Within LAK on r²SCAN geometries, a Zn atom (neighbours O at 1.87, 1.90 and 1.94 Å; nearest metal Ga at 3.12 Å; 3.5 Å from the defect) at interstitial H (charge +1; as a hydroxyl; nearest metals Zn at 2.5 Å, In at 2.7 Å, Ga at 3.2 Å, Ga at 3.4 Å and Zn at 3.5 Å) in low-density amorphous InGaZnO4 (5.24 g/cm³) (remark: such values missed their lab check; a learned potential made the glass) is found to have a quadrupole coupling C_Q of ⁶⁷Zn of 51.8 MHz and a field-gradient asymmetry η of 0.16.